Calculated properties

| Compound | Case | Functional | Remark | Longitudinal sound velocity v33^D [km/s] |
|---|---|---|---|---|
| wurtzite-structure Al₀.₇₅Sc₀.₂₅N with 16.7% of its cation sites occupied by Ga | (0001) film at 0% biaxial strain, one quasi-random Al28Sc12Ga8N48 cell | PBEsol | not checked against measurements | 8.52 |
| wurtzite-structure Al₀.₈₃Sc₀.₁₇N with 12.5% of its cation sites occupied by In | stress-free, one quasi-random Al34Sc8In6N48 cell | LDA | - | 8.69 |
| wurtzite AlN with Be on 16.7% of the cation sites and Ti on 16.7% of the cation sites | stress-free, one quasi-random Al32Be8Ti8N48 cell | r2SCAN+rVV10 | - | 9.59 |
| Zn-Si co-doped wurtzite GaN with 8.33% Zn and 8.33% Si on the cation sites | (0001) film at 0% biaxial strain, one quasi-random Ga40Zn4Si4N48 cell | PBEsol | not checked against measurements | 8.00 |
| wurtzite-structure Al₀.₆₇Sc₀.₃₃N with 16.7% of its cation sites occupied by Ga | (0001) film at 0% biaxial strain, one quasi-random Al24Sc16Ga8N48 cell | LDA | not checked against measurements | 8.05 |
| wurtzite GaN with Gd on 33.3% of the cation sites | stress-free, one quasi-random Ga32Gd16N48 cell | LDA | not checked against measurements | 5.84 |
| wurtzite-type Zn₀.₆₇Mg₀.₃₃O containing Y at 4.17% of cation sites and charge-balancing cation vacancies at 2.08% of cation sites | stress-free, one quasi-random Zn29Mg16Y2O48 cell | r2SCAN+rVV10 | not checked against measurements | 6.46 |
| hexagonal wurtzite AlN | (0001) film at +1% biaxial strain | r2SCAN | not checked against measurements | 10.96 |